Calculated properties

We ran r2SCAN+rVV10 on polar orthorhombic (Pca21) ZrO2 with In on 12.5% of the cation sites and Nb on 12.5% of the cation sites (zero external stress, one Zr24In4Nb4O64 SQS supercell, one domain, index 1 for the long axis and 3 for the polar axis, pointing along P relative to fluorite) (remark: not checked against measurements) and found that its C44 is 82 GPa, its C55 is 78 GPa and its C66 is 115 GPa.

When polar orthorhombic (Pca21) ZrO2 with Y on 9.38% of the cation sites and V on 9.38% of the cation sites (zero external stress, one Zr26Y3V3O64 SQS supercell, one domain, index 1 for the long axis and 3 for the polar axis, pointing along P relative to fluorite) is calculated with r2SCAN (remark: not checked against measurements; the polar phase is strongly distorted), the C44 is 51 GPa, the C55 is 13 GPa and the C66 is 58 GPa.

We ran r2SCAN on Pca2₁ ZrO2 with 6.25% Nd on cation sites, compensated by vacancies on 1.56% of O sites (zero external stress, one Zr30Nd2O63 SQS supercell, one domain, index 1 for the long axis and 3 for the polar axis, pointing along P relative to fluorite) (remark: not checked against measurements) and found that its C44 is 80 GPa, its C55 is 70 GPa and its C66 is 103 GPa.

When o-Hf0.5Zr0.5O2 (Pca2₁, polar) with 1.56% of O sites vacant and uncompensated (biaxially strained (+2%) (111) film, one Hf16Zr16O63 special quasi-random supercell, monodomain state, direction 1 the long axis and direction 3 the polar axis, with P measured from fluorite) is calculated with r2SCAN+rVV10 (remark: not checked against measurements), the C44 is 86 GPa, the C55 is 75 GPa and the C66 is 117 GPa.

We ran PBEsol on Pca2₁ Hf0.5Zr0.5O2 with 6.25% Mg on cation sites, compensated by vacancies on 3.12% of O sites (biaxially strained (+2%) (001) film, one Hf15Zr15Mg2O62 special quasi-random supercell, monodomain state, direction 1 the long axis and direction 3 the polar axis, with P measured from fluorite) (remark: not checked against measurements) and found that its C44 is 68 GPa, its C55 is 61 GPa and its C66 is 83 GPa.

We ran r2SCAN+rVV10 on polar Pca2₁ orthorhombic ZrO2 ((011) film, -1% biaxial strain, single domain, axis 1 = long axis, axis 3 ∥ P (fluorite reference)) (remark: not checked against measurements) and found that its C44 is 89 GPa, its C55 is 96 GPa and its C66 is 133 GPa.

We ran r2SCAN on polar orthorhombic (Pca21) ZrO2 with Sr on 3.12% of the cation sites and compensating vacancies on 1.56% of the O sites ((001) film at -2% biaxial strain, one quasi-random Zr31SrO63 cell, single domain, axis 1 the long one and 3 along the polarization as counted from fluorite) (remark: not checked against measurements) and found that its C44 is 87 GPa, its C55 is 88 GPa and its C66 is 126 GPa.

We ran r2SCAN+rVV10 on polar orthorhombic (Pca21) Hf0.5Zr0.5O2 with Al on 6.25% of the cation sites, Sc on 6.25% of the cation sites and compensating vacancies on 3.12% of the O sites (stress-free, one quasi-random Hf14Zr14Al2Sc2O62 cell, single domain, axis 1 the long one and 3 along the polarization as counted from fluorite) (remark: not checked against measurements; a more distorted form of the stress-free polar phase is lower) and found that its C44 is 64 GPa, its C55 is 52 GPa and its C66 is 101 GPa.

When polar orthorhombic (Pca21) HfO2 with Sr on 3.12% of the cation sites and compensating vacancies on 1.56% of the O sites ((001) film at +2% biaxial strain, one quasi-random Hf31SrO63 cell, single domain, axis 1 the long one and 3 along the polarization as counted from fluorite) is calculated with LDA (remark: not checked against measurements), the C44 is 87 GPa, the C55 is 78 GPa and the C66 is 111 GPa.

We ran r2SCAN on Pca2₁ ZrO2 with 6.25% Cr on cation sites, compensated by vacancies on 1.56% of O sites (zero external stress, one Zr30Cr2O63 SQS supercell, one domain, index 1 for the long axis and 3 for the polar axis, pointing along P relative to fluorite) (remark: not checked against measurements) and found that its C44 is 81 GPa, its C55 is 68 GPa and its C66 is 112 GPa.

We ran r2SCAN on Pca2₁ Hf0.5Zr0.5O2 with 18.8% Dy on cation sites, compensated by vacancies on 4.69% of O sites (zero external stress, one Hf13Zr13Dy6O61 SQS supercell, one domain, index 1 for the long axis and 3 for the polar axis, pointing along P relative to fluorite) (remark: not checked against measurements; the polar phase is strongly distorted; a more distorted form of the stress-free polar phase is lower) and found that its C44 is 54 GPa, its C55 is 65 GPa and its C66 is 78 GPa.

When aluminum- and gallium-doped Pca2_1 Hf0.5Zr0.5O2 with the two dopants on 3.12% and 3.12% of the cation sites respectively and 1.56% of the O sites vacant for charge compensation (zero external stress, one Hf15Zr15AlGaO63 SQS supercell, one domain, index 1 for the long axis and 3 for the polar axis, pointing along P relative to fluorite) is calculated with PBEsol (remark: not checked against measurements), the C44 is 62 GPa, the C55 is 58 GPa and the C66 is 96 GPa.